Computed values

formula & symmetry & functional & atomic volume [A^3/atom] \\
\hline
VNi$_9$Al$_2$ & P4/mmm, #123 & r²SCAN & 10.9 \\